First-principles data

orthorhombic TlRbAu$_2$O$_4$ (space group Amm2, No. 38) was studied in DFT-LDA (remark: doubtful: it relaxed to a cell whose proportions differ from the given one's by over 8%), where its formation energy per atom equals -0.78 eV/atom.
Within PBE+U, tetragonal Ba$_2$ZrHfO$_6$ (space group P4/mmm, No. 123) (same cell size and shape as Ba$_2$ZrTiO$_6$) is found to have a calculated band-gap energy of 3.42 eV.
chalcopyrite magnesium silicon nitride (ε$_{biax}$ = +2.25% in the (001) plane) was studied in MACE-MPA-0 (machine-learned potential), where its mean atomic volume equals 10.9 Å³ per atom.
Within HSE, orthorhombic WMo$_2$Si$_6$ (space group C222, No. 21) ([100] axis strained by +2%, remaining dimensions unchanged) (remark: doubtful: the step to a band edge, which was taken from another method's bands, may not hold here) is found to have a calculated E$_g$^dir of 0.968 eV.